Q: What does r²SCAN+rVV10 give for Tl2SI6 in Fm-3m?
A: The valence-band separation Ev1 − Ev2 is 0.00 eV.